With GGA-PBE, we obtain for Ti4C3N in Pm-3m, cubic (lattice fixed to that of Hf4C3N) a density of states within about 0.2 eV of the Fermi level of 0.288 states/eV per atom, a shear modulus (Hill average) of 96.60 GPa, a Young's modulus (Hill average) of 216.7 GPa, an elastic constant C11 of 166.5 GPa, an elastic constant C12 of 59.94 GPa and an elastic constant C44 of 143.8 GPa.
With GGA-PBE, we obtain for SrCaF4 in R-3m, rhombohedral (-1.5% equibiaxial strain in (0001)) an energy relative to the unstrained cell of 3.005 meV/atom and a mean in-plane stress, positive in tension of -1.714 GPa.